cubic Rh7Zn (Fm-3m) / WC (remark: doubtful) / electronic DOS in a window of about ±0.2 eV centered on the Fermi energy: 1.204 states/eV per atom